monoclinic Ga2O3, defect pair of a Sn dopant on a Ga site and a N dopant on an O site by HSE -> Eb for Fermi level at the host's own trapped hole's level (positive means attraction) -2.92 eV, Eb for EF = Ev + Eg/2 (positive means attraction) 0.36 eV, Eb for n-type limit, EF = Ec (positive means attraction) 0.75 eV, Eb for neutral pair from neutral constituents (positive means attraction) 2.45 eV
diamond cubic Si (Fd-3m), C on Si's site next to interstitial O by r²SCAN -> Eb for (C_Si-O_i)^0 from C_Si^0 + O_i^0 (positive means attraction) 0.57 eV